Magnesium incorporated on the boron sublattice complexed with a nitrogen vacancy defect (MgB–VN) in boron nitride in F-43m (charge -1, spin 1/2, about Cs symmetry, nucleus: B with 4 N at 1.54 to 1.57 Å, 2.45 Å from the atom with the most spin, mean of 2 alike) was studied in DD-PBE0 on HSE06 geometries, where its isotropic ¹¹B hyperfine coupling constant equals 19.7 MHz, its A_dip(¹¹B) (A∥ = A_iso + 2A_dip) equals 2.05 MHz, its ¹¹B quadrupolar coupling constant CQ equals -0.21 MHz and its Voronoi spin population of the atom equals 0.019 electrons. Within harmonic transition-state theory on optB88-vdW//rev-vdW-DF2, the reaction Ru(C2H5)Cp(CO)2* + H* → RuCp(CO)2* + C2H6* on Ru(10-11) (remark: the same calculation in rev-vdW-DF2 missed its lab check on barriers; the barrier may be far too high, as the path may not begin at the reactant's lowest pose) is found to have a log10 of the forward reaction rate per site in s⁻¹ at unit coverages and 200 °C of -4.4, a log10 of the forward reaction rate per site in s⁻¹ at unit coverages and 300 °C of -1.2, a log10 of the forward reaction rate per site in s⁻¹ at unit coverages and 400 °C of 1.0 and a log₁₀(k_−1/s⁻¹), reverse step, per site with θ = 1 for each reacting adsorbate, T = 300 °C of -10.2. the reaction Ir(Me-amd)(CO)2* → Ir(CO)2* + Me-amd* on Ir(111) precovered with 11.2 Al per nm² (1.61 nm² cell, Me-amd: N,N'-dimethylacetamidinate) was studied in harmonic transition-state theory on RPBE//rev-vdW-DF2 (remark: the surface itself rearranges; an adsorbed state may be short-lived; the search may have missed a lower arrangement of the layer; may be too fast, as any rise to the separated fragments isn't counted), where its 200 °C forward rate constant, log10(k/s⁻¹) equals 12.8, its 300 °C forward rate constant, log10(k/s⁻¹) equals 12.9 and its 400 °C forward rate constant, log10(k/s⁻¹) equals 12.9. Within PBEsol on r²SCAN+rVV10 geometries, a free-standing HfO2 slab (parent phase: monoclinic P21/c, orientation: (-101), cation layers: 8) (NH3 coverage of 3 per 35 Å² on each side) (remark: not checked against measurements) is found to have a γ_surf (mean of both faces, relative to the crystal and free NH3 at 0 K) of 0.18 J m⁻² and a relative energy (references: bulk monoclinic P21/c and free NH3, 0 K) of 49.7 meV per cation. Germanium incorporated on the aluminum sublattice complexed with hafnium incorporated on the aluminum sublattice (GeAl–HfAl) in alpha-aluminium oxide in R-3c (charge +1, spin 1/2, about C3 symmetry, nucleus: Al with 6 O at 1.83 to 2.05 Å, 2.92 Å from the atom with the most spin, mean of 3 alike) was studied in r²SCAN on HSE06 geometries (remark: this charge is never the stable one), where its Voronoi spin population of the atom equals -0.001 electrons. Within HISS, a silicon vacancy with 4 added hydrogen atoms near the interface of Si2N2O on silicon(001) (3.5 Å on the silicon side of interface no. 1) (remark: one site in one model; shallow levels aren't counted) is found to have a charge state of lowest formation energy over the whole Si band gap of 0.00 e. Within r²SCAN+rVV10, the reaction 1/2 F2(g) → F(surface) on initially bare Au(111), after adsorbing 1.1 F per nm² (0.87 nm² cell) (remark: this method missed its lab check) is found to have an average reaction energy from zero to this coverage of -2.04 eV. near-interface N_O in an a-SiO2/a-InGaZnO4 stack (interface 1, depth 0.3 Å into a-SiO2, CN(In) = 1, CN(Si) = 1, CN(Zn) = 1) was studied in hybrid DFT (HSE06) (remark: one site in one model; includes a wider rearrangement of the stack; not converged with the cell's size; this method missed its lab check), where its thermodynamic transition level ε(+1/-1) relative to the valence band maximum of amorphous InGaZnO4 equals 2.10 eV, its separation between the amorphous InGaZnO4 conduction-band edge and the +1/-1 trap level, EC − Et equals 0.53 eV, its thermodynamic transition level ε(+1/-1) relative to the valence band maximum of amorphous SiO2 equals 2.50 eV and its separation between the amorphous SiO2 conduction-band edge and the +1/-1 trap level, EC − Et equals 4.97 eV. cleavage of the Si–O bond by the oxygen atom of NH2OH in a Si(OSiH3)2F-OSiH3 cluster representing SiO2 in water (3 additional explicit water molecules, 1 M etchant, associative mechanism) was studied in r²SCAN-D4/SMD//B3LYP-D4 (remark: this method missed its lab check), where its Gibbs free energy of the reactant complex relative to the separated reactants at 25 °C equals 23.8 kJ mol⁻¹, its Gibbs free energy change at 25 °C from the separated reactants to transition state 1 (Si-O bond-forming step) equals 39.3 kJ mol⁻¹, its G_rel of the 1st intermediate (adduct, T = 25 °C, referenced to separated reactants) equals 11.4 kJ mol⁻¹, its Gibbs free energy of the second intermediate (adduct) relative to the separated reactants at 25 °C equals 67.2 kJ mol⁻¹ and its G(product complex) − G(separated reactants) at 25 °C equals 20.2 kJ mol⁻¹. Within HSE06 ΔSCF on r²SCAN geometries, niobium incorporated on the zirconium sublattice complexed with silicon incorporated on the zirconium sublattice (NbZr–SiZr) in monoclinic zirconium oxide in P2_1/c (charge +1, atom: Si with 4 O at 1.64 to 1.71 Å, part of the defect) (remark: such values missed their lab check; the frozen core may make Si's shifts 10 to 20% too large) is found to have a Si 2p core-level binding energy shift relative to substitutional Si on the Zr site in charge state 0 of 0.01 eV. The etch step (*Ge)GeH3 + HF(g) + H2O(g) → *GeH + GeH3F(g) + H2O(g) (HF breaking the last Ge-Ge back bond, with H2O as the proton's relay) on H-covered Ge(111) with one adatom bound to each topmost Ge (simulation cell of 1.25 nm²) was studied in HSE06-D3(BJ)//r²SCAN+rVV10 (remark: not checked against measurements), where its pre-reaction coadsorption energy of the two molecules (negative values indicate binding) equals -0.69 eV, its E(separated products) − E(separated reactants) equals 0.33 eV, its ΔE_rxn from isolated reactants to adsorbed products (before desorption) equals -0.25 eV and its energy required to desorb both gaseous products equals 0.57 eV. Within DFT (r2SCAN), a Zn atom (bonded to 4 O; 3.98 Å from the defect) at an O vacancy (charge +2; the missing O was bonded to 1 Ga and 2 Zn; nearest metals Zn at 2.4 Å, Ga at 2.4 Å, Zn at 3.0 Å, Zn at 3.2 Å and Zn at 3.5 Å) in amorphous gallium zinc oxide with an atomic Ga:Zn ratio of 1:2 (remark: not checked against measurements; a learned potential made the glass; without the cell's charged background, about 0.2 eV higher per unit of positive charge; with the core hole its sign may differ) is found to have an initial-state Zn 1s core-level binding energy shift relative to the Zn average in the defect-free film of -0.48 eV and a Zn 1s binding energy shift in the initial-state approximation, relative to the same atom without the defect of -0.31 eV. Within DFT (r2SCAN), an additional Cl atom in a-Ta4N (ensemble average over cells) (remark: not checked against measurements; a most stable site has a host atom moved to another place, and a lower one may have been missed; a learned potential made the glass) is found to have a zero-point energy correction to E_sol at the most stable site, Cl2(g) reference of 0.03 eV and a zero-point vibrational energy correction to the activation energy of diffusion of 0.00 eV. an additional C atom in a-W36Si14N50 (one cell, highest-energy saddle of the lowest-barrier percolating path, nearby atoms: N 1.96 Å, W 1.97 Å, W 2.09 Å, W 2.13 Å, ZPE omitted) was studied in DFT (r2SCAN) (remark: not checked against measurements; a cell of the glass isn't fully settled; the settled glass's own saddles weren't calculated, which makes the barrier unsure; for H in metallic glasses such barriers are mostly above the measured ones; a learned potential made the glass), where its Ea,perm per atom (diamond reference) equals 3.61 eV. Within LDA on r²SCAN+rVV10 geometries, a ferroelectric o-phase (Pca21) Hf0.5Zr0.5O2 (111) layer between two grounded Ru (0001) contacts (6 cation planes thick, ordered alloy, hcp Ru strained to fit the film, abrupt single-domain model, polarization counted from cubic fluorite, with Hf in place of all the outermost cations at its top interface, polarized away from the top interface) (remark: not checked against measurements) is found to have a change in the top electron barrier on going from the stoichiometric to the off-stoichiometric interface of -0.07 eV. Within hybrid DFT (HSE06), Bi on Ca's site in CaF2 in Fm-3m (with the pure elements as reservoirs) (remark: not checked against measurements) is found to have an E_f(q = -2, EF = E_VBM) of 22.72 eV and an E_f(q = -3, EF = E_VBM) of 30.83 eV. Within HSE06 ΔSCF on r²SCAN geometries, a Ga atom (with a share of the trapped electrons; neighbours O at 1.84, 1.94 and 2.00 Å; nearest metal Ga at 2.46 Å; 1.52 Å from the defect) at an O vacancy (charge 0; the missing O was bonded to 3 Ga; nearest metals Ga at 1.5 Å, Ga at 1.6 Å, Ga at 2.1 Å, Ga at 3.6 Å and Ga at 3.7 Å) in amorphous Ga-Zn oxide (Ga:Zn = 5:1) (remark: not checked against measurements; a learned potential made the glass) is found to have a Ga 2p core-level shift (CLS) from the mean Ga binding energy in the pristine film of -0.17 eV. Ge on Si's site next to Sn on Si's site in α-quartz SiO2 in P3221 (net spin 1 μB at charge -1 and 0 μB at charge -2) was studied in DFT (r2SCAN) (remark: the same atoms are lower as another defect; this method missed its lab check), where its E(2−/−) - E_VBM equals 5.52 eV and its E_CBM - E(2−/−) equals 1.09 eV. Within LAK with a full core hole on r²SCAN geometries, an O atom (neighbours Ga at 1.88 Å (which has 4 O), Zn at 1.94 Å (4 O), In at 2.33 Å (5 O); 1.53 Å from the defect) at an O vacancy (charge +2; the missing O was bonded to 2 In, 1 Ga and 1 Zn; nearest metals Ga at 1.7 Å, Zn at 2.1 Å, In at 2.4 Å, In at 2.5 Å and In at 3.5 Å) in amorphous In-Ga-Zn-O (In:Ga:Zn = 2:3:1) (spectral broadening 1 eV, measured ZnO peak used as the energy calibration standard) (remark: not checked against measurements; a learned potential made the glass; includes a lasting rearrangement of the glass) is found to have a σ_abs at the only O K-edge peak of 1.26 Mb. Within HSE06 ΔSCF on r²SCAN geometries, zirconium incorporated on the scandium sublattice complexed with an oxygen vacancy defect (ZrSc–VO) in cubic scandium(III) oxide (charge -1, on the Sc site with 6 O at 2.08 to 2.16 Å, atom: Zr with 5 O at 2.08 to 2.29 Å, part of the defect) (remark: such values missed their lab check, which had only other elements) is found to have a Zr 3d core-level binding energy shift relative to substitutional Zr on the Sc site in charge state +1 of -2.94 eV. Within ωB97M-V/SMD//B3LYP-D4 with no outer waters, the water-solvated [Cu(C3H5O3)(H2O)2] complex (distorted T-shaped, singlet, ligand bound by 1 carboxyl O, protonated at alcohol O; ligand, in any protonation state: L-lactate) is found to have a Cu–O(carboxyl) Wiberg bond index of 0.23, a minimum Cu–water Wiberg bond order of 0.06 and a greatest Cu–Ow Wiberg index among the water ligands of 0.17. Within a mean-field microkinetic model on RPBE//rev-vdW-DF2 (worse than guessing on published processes), the thermal ALD cycle WCl5 / purge / NH3 / purge for W on W(110) (doses: 10 Pa for 2 s then 100 Pa for 10 s, with 5 s purges) (remark: this model missed its lab check; saturation is unsure, as dense layers rebuild the surface; no growth of W; that may be false, as this functional puts deposition too far uphill) is found to have a net number of W atoms deposited per unit area per cycle at 100 °C of 0.00 atoms/nm², a net number of W atoms deposited per unit area per cycle at 200 °C of 0.00 atoms/nm² and a net number of W atoms deposited per unit area per cycle at 300 °C of 0.00 atoms/nm². the gas-phase oxidative addition Mo(EtCp)2 + NH3 → MoH(EtCp)2(NH2) was studied in transition-state theory with Eckart tunneling on PW6B95-D3(BJ)//ωB97X-D3(BJ) (remark: the same calculation in ωB97M-V missed its lab check on rates; needs a change of spin, so may be far slower; another path, which needs no crossing of spins, may set the rate; may be far slower at low pressure), where its log10(k∞/cm³ molecule⁻¹ s⁻¹) at 100 °C on the singlet surface equals -23.5, its log10(k∞/cm³ molecule⁻¹ s⁻¹) at 200 °C on the singlet surface equals -21.7, its log10(k∞/cm³ molecule⁻¹ s⁻¹) at 300 °C on the singlet surface equals -20.5 and its log10(k∞/cm³ molecule⁻¹ s⁻¹) at 400 °C on the singlet surface equals -19.6. Within DFT (r2SCAN), an O atom (bonded to 1 In and 3 Ga; 2.86 Å from the defect) at an O vacancy holding two H (charge 0; as two H on metals; the missing O was bonded to 2 In and 1 Ga; nearest metals Ga at 1.9 Å, Ga at 2.7 Å, In at 2.9 Å, Ga at 3.2 Å and In at 3.3 Å) in amorphous indium gallium oxide with an atomic In:Ga ratio of 1:2 (remark: such values missed their lab check; a learned potential made the glass) is found to have an electric quadrupole coupling constant C_Q of the O-17 nucleus of -1.98 MHz and an EFG asymmetry parameter η of 0.29. The band of the rock of CH2 bonded to C and N (mixed with the rock of CH3 bonded to C; 2 modes per cell) at the reacting site after the step Si-H* + Hf(NEtMe)4 → Si-Hf(NEtMe)3* + HNEtMe on Si0.5Ge0.5(100)-(2×1), with one H on each dimer atom (1.2 nm² cell) was studied in r²SCAN+rVV10 (remark: one random arrangement of the alloy; the product may have lower forms), where its lowest harmonic normal-mode frequency within the band equals 797 cm^-1 and its harmonic vibrational frequency of the band's highest mode equals 809 cm^-1. The band of the symmetric C-H stretch of CH3 bonded to N (2 modes per cell) at the reacting site after the step SiMe3(NMe2) → SiMe3* + NMe2* on pristine Cu(110) (in-plane cell area of 1.1 nm²) was studied in rev-vdW-DF2 (remark: not checked against measurements; the product may have lower forms), where its IIR per cell (E ⊥ surface) equals 25 km/mol. B on Ga's site next to Fe on Ga's site in wurtzite GaN in P63mc (charge 0, C1 symmetry) was studied in PBEsol at r²SCAN's lattice, where its ⟨d(B–N)⟩ over 4 N neighbors of the defect B equals 1.658 angstrom. Within DD-r²SCAN, beryllium at a substitutional site complexed with nitrogen at a substitutional site (BeC–NC) in carbon in Fd-3m (ground-state structure at each charge state q) is found to have a lowest principal value of the force dipole tensor at defect charge q = -1, Fermi level at the top of the valence band (positive when it dilates the crystal) of 7.9 eV, a P2 (principal elastic dipole components ordered P1 ≤ P2 ≤ P3, positive = expansive), q = -1, EF = E_VBM of 9.4 eV and an elastic dipole tensor, max. principal value (q = -1, EF at VBM, > 0 for expansion) of 9.4 eV. Within ωB97M-V//r²SCAN+rVV10, the reaction Hf* + 4 F* + Htfac(g) → Hf vacancy + HfF3(tfac)(g) + HF(g) (tfac = trifluoroacetylacetonate) at a top Hf atom (originally bonded to 6 F; already out on the surface, 6.3 Å from its lattice site) on fluorinated monoclinic HfO2(-111), with 18.3 F per nm² (in a rebuilt form of the surface, 1.31 nm² cell) (remark: r2SCAN+rVV10 missed its lab check on which materials etch; the surface has many rebuilt forms, and lower ones may exist; the surface is metastable, as it has a lower form) is found to have an overall reaction energy per removed atom of 2.32 eV. Within PBEsol ΔSCF on r²SCAN+rVV10 geometries, an F atom (in F4W; bonded to W; one of 4 alike) of the adsorbed product of the step WF5* → WF4* + F* (earlier: WF6 dissociates at its bond to F) on bare Rh(111) surface (adsorption density 1.01 nm⁻²) (remark: not checked against measurements; the product may have lower forms) is found to have a ΔBE(F 1s) vs. F bonded to W in WF6(g) (adsorbate-free surface work function Φ added) of -3.49 eV. H3PO4-mediated Cd–Se bond scission in the CdSe model cluster Cd(OH)(H2O)2-SeH in water (microsolvated by 3 additional H2O, c(etchant) = 1 mol/L, direct path without an adduct) was studied in r²SCAN-D4/SMD//B3LYP-D4 (remark: this method missed its lab check; includes the metal's uptake of water; the metal may hold too few waters), where its Gibbs free energy of the reactant complex relative to the separated reactants at 25 °C equals -64.8 kJ mol⁻¹, its Gibbs energy of the transition state relative to the separated reactants (2 Cd-O bonds form and Cd-Se breaks, 25 °C) equals -16.0 kJ/mol and its G(product complex) − G(separated reactants) at 25 °C equals -25.2 kJ mol⁻¹. Within PBEsol + non-self-consistent spin-orbit coupling on rescaled r²SCAN geometries, a free-standing 0.57 nm thick (001) film of tantalum monophosphide in I4_1md (4 atomic layers thick, inequivalent surfaces, Ta-terminated top covered by an ordered oxygen overlayer at 9 atoms nm⁻², T = 300 K, current ∥ the less conductive in-plane ⟨100⟩ axis) (remark: not checked against measurements) is found to have a ballistic-limit G/W of 3.03 G₀/nm, a ballistic electrical conductance divided by cross-section area of 0.414 ×10¹⁵ S/m², a per-area ballistic conductance ratio (G/A)/(G/A)_bulk of 11.6 and a relative conductivity σ/σ_bulk (constant-τ approximation, same τ for both) of 12.0.